Formula  Case  Method  Remark  Result
the aqueous oxidation of the Ge-Si bond of GeHF2-SiH3 (a cluster model of SiGe) by HO2⁻  3 further explicit waters, etchant at 1 mol/L, multistep oxidation  ωB97M-V/SMD//B3LYP-D4  this method missed its lab check; the change with temperature is unreliable; ωB97M-V's barriers for Ge and SiGe are far above those from measured etch rates  Gibbs energy barrier at 80 °C (largest rise from the reactants or any minimum reached first, even off the path) 60.5 kJ/mol; log10 of the Eyring rate per bond in s⁻¹ (80 °C, 1 mol/L of etchant) 3.9
the aqueous oxidation of the Si-Si bond of SiH(OSiH3)(SiH3)-SiH3 (a cluster model of silicon's native oxide) by H2O2  3 further explicit waters, etchant at 1 mol/L, multistep oxidation  ωB97M-V/SMD//B3LYP-D4  this method missed its lab check; the change with temperature is unreliable  Gibbs energy barrier at 80 °C (largest rise from the reactants or any minimum reached first) 105.6 kJ/mol; log10 of the Eyring rate per bond in s⁻¹ (80 °C, 1 mol/L of etchant) -2.7
H3PO4-assisted hydrolysis of the Si-Br bond of Si(SiH3)3-Br (cluster model of halogen-etched Si) in water  3 further explicit waters, etchant at 1 mol/L, associative path  ωB97M-V/SMD//B3LYP-D4  this method missed its lab check; the change with temperature is unreliable; rough, as its top isn't a saddle  Gibbs energy barrier at 80 °C (largest rise from the reactants or any minimum reached first) 47.9 kJ/mol; log10 of the Eyring rate per bond in s⁻¹ (80 °C, 1 mol/L of etchant) 5.8; Gibbs energy barrier at 160 °C (largest rise from the reactants or any minimum reached first) 62.4 kJ/mol; log10 of the Eyring rate per bond in s⁻¹ (160 °C, 1 mol/L of etchant) 5.4
H3PO4-assisted Si-N hydrolysis step in aqueous etching of SiCN (modeled by the Si(OH)3-N(CH3)2 cluster)  3 further explicit waters, etchant at 1 mol/L, associative path  ωB97M-V/SMD//B3LYP-D4  this method missed its lab check; the change with temperature is unreliable; ωB97M-V's Si-N barriers are far below those from measured etch rates  Gibbs energy barrier at 80 °C (largest rise from the reactants or any minimum reached first, even off the path) 32.9 kJ/mol; log10 of the Eyring rate per bond in s⁻¹ (80 °C, 1 mol/L of etchant) 8.0; Gibbs energy barrier at 160 °C (largest rise from the reactants or any minimum reached first, even off the path) 33.6 kJ/mol; log10 of the Eyring rate per bond in s⁻¹ (160 °C, 1 mol/L of etchant) 8.9
H3PO4-induced splitting of the Si–N bond in a water-solvated silicon nitride cluster (Si(NHSiH3)(OH)2-NHSiH3)  3 further explicit waters, etchant at 1 mol/L, associative path  ωB97M-V/SMD//B3LYP-D4  this method missed its lab check; the change with temperature is unreliable; ωB97M-V's Si-N barriers are far below those from measured etch rates  Gibbs energy barrier at 80 °C (largest rise from the reactants or any minimum reached first) 55.5 kJ/mol; log10 of the Eyring rate per bond in s⁻¹ (80 °C, 1 mol/L of etchant) 4.7; Gibbs energy barrier at 160 °C (largest rise from the reactants or any minimum reached first) 74.0 kJ/mol; log10 of the Eyring rate per bond in s⁻¹ (160 °C, 1 mol/L of etchant) 4.0
cleavage of the Si–H bond in Si(SiH3)2(OH)-H (Si cluster model) by aqueous OH⁻  3 further explicit waters, etchant at 1 mol/L, associative path  ωB97M-V/SMD//B3LYP-D4  this method missed its lab check; the change with temperature is unreliable  Gibbs energy barrier at 80 °C (largest rise from the reactants or any minimum reached first) 54.2 kJ/mol; log10 of the Eyring rate per bond in s⁻¹ (80 °C, 1 mol/L of etchant) 4.8
Ge–O bond cleavage in Ge(OH)3-OGe(OH)3 (a cluster model of GeO2) by Cl⁻ in aqueous solution  3 further explicit waters, etchant at 1 mol/L, associative path  ωB97M-V/SMD//B3LYP-D4  this method missed its lab check; the change with temperature is unreliable  Gibbs energy barrier at 80 °C (largest rise from the reactants or any minimum reached first) 82.2 kJ/mol; log10 of the Eyring rate per bond in s⁻¹ (80 °C, 1 mol/L of etchant) 0.7
the aqueous cleavage of the Si-Si bond of SiF-Si at a corner of a ten-atom cage cut from silicon and capped with H, as on a (111) face (a cluster model of silicon) by F⁻  3 further explicit waters, etchant at 1 mol/L, associative path  ωB97M-V/SMD//B3LYP-D4  this method missed its lab check; the change with temperature is unreliable; rough, as its top isn't a saddle; B3LYP-D4 and ωB97M-V disagree, so the saddle may be misplaced  Gibbs energy barrier at 80 °C (largest rise from the reactants or any minimum reached first) 80.1 kJ/mol; log10 of the Eyring rate per bond in s⁻¹ (80 °C, 1 mol/L of etchant) 1.0
aqueous cleavage of the Si-O bond of Si(OH)3-OAl(OH)3⁻ (a cluster model of a silicate of Al) by H3PO4  3 further explicit waters, etchant at 1 mol/L, associative path  ωB97M-V/SMD//B3LYP-D4  this method missed its lab check; the change with temperature is unreliable; the metal has fewer neighbors than in many solids, so may react far more easily than its film; the metal may hold too few waters; forms with a further bridge, which can be much lower, were left out  Gibbs energy barrier at 80 °C (largest rise from the reactants or any minimum reached first) 72.0 kJ/mol; log10 of the Eyring rate per bond in s⁻¹ (80 °C, 1 mol/L of etchant) 2.2; Gibbs energy barrier at 160 °C (largest rise from the reactants or any minimum reached first) 87.3 kJ/mol; log10 of the Eyring rate per bond in s⁻¹ (160 °C, 1 mol/L of etchant) 2.4
the aqueous cleavage of the Si-O bond of Si(OSiH3)(OH)2-OSiH3 (a cluster model of SiO2) by water (helped by H2PO4⁻)  3 further explicit waters, etchant at 1 mol/L, associative path  ωB97M-V/SMD//B3LYP-D4  this method missed its lab check; the change with temperature is unreliable  Gibbs energy barrier at 80 °C (largest rise from the reactants or any minimum reached first) 72.9 kJ/mol; log10 of the Eyring rate per bond in s⁻¹ (80 °C, 1 mol/L of etchant) 2.1; Gibbs energy barrier at 160 °C (largest rise from the reactants or any minimum reached first) 89.3 kJ/mol; log10 of the Eyring rate per bond in s⁻¹ (160 °C, 1 mol/L of etchant) 2.2
aqueous cleavage of the Si-O bond of Si(CH2Cl)(OH)2-OSiH3 (a cluster model of a low-k film or a silane's monolayer) by OH⁻  3 further explicit waters, etchant at 1 mol/L, associative path  ωB97M-V/SMD//B3LYP-D4  this method missed its lab check; the change with temperature is unreliable  Gibbs energy barrier at 80 °C (largest rise from the reactants or any minimum reached first) 54.7 kJ/mol; log10 of the Eyring rate per bond in s⁻¹ (80 °C, 1 mol/L of etchant) 4.8
the aqueous cleavage of the Ga-O bond of Ga(OH)2(H2O)-OGa(OH)2(H2O) (a cluster model of Ga2O3) by HF with H3O⁺  3 further explicit waters, etchant at 1 mol/L, its parts already together, a path on which the metal first binds the new group  ωB97M-V/SMD//B3LYP-D4  this method missed its lab check; the change with temperature is unreliable; the metal has fewer neighbors than in many solids, so may react far more easily than its film; the metal may hold too few waters; ωB97M-V's barriers on metals are below measured ones; forms with a further bridge, which can be much lower, were left out  Gibbs energy barrier at 80 °C (largest rise from the reactants or any minimum reached first) 51.8 kJ/mol; log10 of the Eyring rate per bond in s⁻¹ (80 °C, 1 mol/L of preassociated etchant) 5.2
aqueous cleavage of the Ti-O bond of Ti(OH)3-OSi(OH)3 (a cluster model of a silicate of Ti) by water  3 further explicit waters, in pure water, hydrolysis  ωB97M-V/SMD//B3LYP-D4  this method missed its lab check; the change with temperature is unreliable; the metal has fewer neighbors than in many solids, so may react far more easily than its film; the metal may hold too few waters; ωB97M-V's barriers on metals are below measured ones; forms with a further bridge, which can be much lower, were left out  Gibbs energy barrier at 80 °C (largest rise from the reactants or any minimum reached first) 41.2 kJ/mol; log10 of the Eyring rate per bond in s⁻¹ (80 °C, in pure water) 6.8; Gibbs energy barrier at 160 °C (largest rise from the reactants or any minimum reached first) 56.7 kJ/mol; log10 of the Eyring rate per bond in s⁻¹ (160 °C, in pure water) 6.1
Ge–Ge bond cleavage in the SiGe cluster model GeH(SiH3)2-GeH3 by OH⁻ in aqueous solution  3 further explicit waters, etchant at 1 mol/L, direct path with no adduct  ωB97M-V/SMD//B3LYP-D4  this method missed its lab check; the change with temperature is unreliable; ωB97M-V's barriers for Ge and SiGe are far above those from measured etch rates  Gibbs energy barrier at 80 °C (largest rise from the reactants or any minimum reached first) 126.9 kJ/mol; log10 of the Eyring rate per bond in s⁻¹ (80 °C, 1 mol/L of etchant) -5.9
InCl2(H2O)-AsH2 + H2O2 reaction in water (In–As bond oxidation, cluster model of InAs)  3 further explicit waters, etchant at 1 mol/L, multistep oxidation  ωB97M-V/SMD//B3LYP-D4  this method missed its lab check; the change with temperature is unreliable; B3LYP-D4 and ωB97M-V disagree, so the saddle may be misplaced; probably too high, as this functional overestimates saddles with a long O-O bond; the metal has fewer neighbors than in many solids, so may react far more easily than its film; the metal may hold too few waters; ωB97M-V's barriers on metals are below measured ones  Gibbs energy barrier at 80 °C (largest rise from the reactants or any minimum reached first) 127.2 kJ/mol; log10 of the Eyring rate per bond in s⁻¹ (80 °C, 1 mol/L of etchant) -5.9
aqueous cleavage of the Ge-Ge bond of GeH2(GeH3)-GeH3 (a cluster model of germanium) by acid hydrolysis with H3O⁺  3 further explicit waters, etchant at 1 mol/L, direct path with no adduct  ωB97M-V/SMD//B3LYP-D4  this method missed its lab check; the change with temperature is unreliable; ωB97M-V's barriers for Ge and SiGe are far above those from measured etch rates  Gibbs energy barrier at 80 °C (largest rise from the reactants or any minimum reached first) 203.2 kJ/mol; log10 of the Eyring rate per bond in s⁻¹ (80 °C, 1 mol/L of etchant) -17.2; Gibbs energy barrier at 160 °C (largest rise from the reactants or any minimum reached first) 218.2 kJ/mol; log10 of the Eyring rate per bond in s⁻¹ (160 °C, 1 mol/L of etchant) -13.4
wet-etch step in which aqueous HF2⁻ breaks the Si-O bond of the SiO2 cluster model SiF3-OSi(OSiH3)3  3 further explicit waters, etchant at 1 mol/L, associative path  ωB97M-V/SMD//B3LYP-D4  this method missed its lab check; the change with temperature is unreliable; rough, as its top isn't a saddle  Gibbs energy barrier at 80 °C (largest rise from the reactants or any minimum reached first) 34.8 kJ/mol; log10 of the Eyring rate per bond in s⁻¹ (80 °C, 1 mol/L of etchant) 7.7
aqueous cleavage of the Si-C bond of Si(OH)3-CH=CH2 (a cluster model of a low-k film, as made or after a plasma) by acid hydrolysis with H3O⁺  3 further explicit waters, etchant at 1 mol/L, direct path with no adduct  ωB97M-V/SMD//B3LYP-D4  this method missed its lab check; the change with temperature is unreliable; probably too high, as the hydronium must stay beside the bond  Gibbs energy barrier at 80 °C (largest rise from the reactants or any minimum reached first) 150.5 kJ/mol; log10 of the Eyring rate per bond in s⁻¹ (80 °C, 1 mol/L of etchant) -9.4; Gibbs energy barrier at 160 °C (largest rise from the reactants or any minimum reached first) 166.6 kJ/mol; log10 of the Eyring rate per bond in s⁻¹ (160 °C, 1 mol/L of etchant) -7.1
aqueous-phase reaction of H2O with SiH2F-SiH3 (Si cluster model) that breaks the Si-Si bond  3 further explicit waters, in pure water, associative path  ωB97M-V/SMD//B3LYP-D4  this method missed its lab check; the change with temperature is unreliable; the vibrations don't confirm a saddle  Gibbs energy barrier at 80 °C (largest rise from the reactants or any minimum reached first) 100.2 kJ/mol; log10 of the Eyring rate per bond in s⁻¹ (80 °C, in pure water) -1.9; Gibbs energy barrier at 160 °C (largest rise from the reactants or any minimum reached first) 112.6 kJ/mol; log10 of the Eyring rate per bond in s⁻¹ (160 °C, in pure water) -0.6
H3PO4-induced splitting of the Si–N bond in a water-solvated silicon nitride cluster (SiH(OH)2-NHSiH3)  3 further explicit waters, etchant at 1 mol/L, associative path  ωB97M-V/SMD//B3LYP-D4  this method missed its lab check; the change with temperature is unreliable; ωB97M-V's Si-N barriers are far below those from measured etch rates  Gibbs energy barrier at 80 °C (largest rise from the reactants or any minimum reached first) 55.0 kJ/mol; log10 of the Eyring rate per bond in s⁻¹ (80 °C, 1 mol/L of etchant) 4.7; Gibbs energy barrier at 160 °C (largest rise from the reactants or any minimum reached first) 72.9 kJ/mol; log10 of the Eyring rate per bond in s⁻¹ (160 °C, 1 mol/L of etchant) 4.2
the aqueous cleavage of the Ta-O bond of TaO(OH)2-OTaO(OH)2 (a cluster model of Ta2O5) by acid hydrolysis with H3O⁺  1 further explicit water, etchant at 1 mol/L, hydrolysis  ωB97M-V/SMD//B3LYP-D4  this method missed its lab check; the change with temperature is unreliable; rough, as its top isn't a saddle; the metal has fewer neighbors than in many solids, so may react far more easily than its film; the metal may hold too few waters; with so few waters the separated reactants lie too high, so the etchant seems too reactive; ωB97M-V's barriers on metals are below measured ones; forms with a further bridge, which can be much lower, were left out  Gibbs energy barrier at 80 °C (largest rise from the reactants or any minimum reached first) 59.7 kJ/mol; log10 of the Eyring rate per bond in s⁻¹ (80 °C, 1 mol/L of etchant) 4.0; Gibbs energy barrier at 160 °C (largest rise from the reactants or any minimum reached first) 62.0 kJ/mol; log10 of the Eyring rate per bond in s⁻¹ (160 °C, 1 mol/L of etchant) 5.5
NH3-assisted In-O hydrolysis step in aqueous etching of In2O3 (modeled by the In(OH)2(H2O)-OIn(OH)2(H2O) cluster)  3 further explicit waters, etchant at 1 mol/L, hydrolysis  ωB97M-V/SMD//B3LYP-D4  this method missed its lab check; the change with temperature is unreliable; the metal has fewer neighbors than in many solids, so may react far more easily than its film; the metal may hold too few waters; ωB97M-V's barriers on metals are below measured ones; forms with a further bridge, which can be much lower, were left out  Gibbs energy barrier at 80 °C (largest rise from the reactants or any minimum reached first) 37.9 kJ/mol; log10 of the Eyring rate per bond in s⁻¹ (80 °C, 1 mol/L of etchant) 7.3
Sn-O hydrolysis step in acidic wet etching of SnO2 (modeled by the Sn(OH)3-OSn(OH)3 cluster) with aqueous H3O⁺  4 further explicit waters, etchant at 1 mol/L, hydrolysis  ωB97M-V/SMD//B3LYP-D4  this method missed its lab check; the change with temperature is unreliable; the metal has fewer neighbors than in many solids, so may react far more easily than its film; the metal may hold too few waters; ωB97M-V's barriers on metals are below measured ones; forms with a further bridge, which can be much lower, were left out  Gibbs energy barrier at 80 °C (largest rise from the reactants or any minimum reached first) 41.8 kJ/mol; log10 of the Eyring rate per bond in s⁻¹ (80 °C, 1 mol/L of etchant) 6.7; Gibbs energy barrier at 160 °C (largest rise from the reactants or any minimum reached first) 42.6 kJ/mol; log10 of the Eyring rate per bond in s⁻¹ (160 °C, 1 mol/L of etchant) 7.8
Ge–Si bond cleavage in GeHF2-SiH3 (a cluster model of SiGe) by HF in aqueous solution  3 further explicit waters, etchant at 1 mol/L, direct path with no adduct  ωB97M-V/SMD//B3LYP-D4  this method missed its lab check; the change with temperature is unreliable; ωB97M-V's barriers for Ge and SiGe are far above those from measured etch rates  Gibbs energy barrier at 80 °C (largest rise from the reactants or any minimum reached first) 194.9 kJ/mol; log10 of the Eyring rate per bond in s⁻¹ (80 °C, 1 mol/L of etchant) -16.0